Within r2SCAN (on a learned potential's structures, which DFT didn't relax again where its forces were small, with any size correction from that potential's own relaxations), beta-Sr2SiO4 in P21/c (ion: H, by: interstitial, directions: 1) is found to have a migration energy E_m of H_i along the easiest route of 0.54 eV.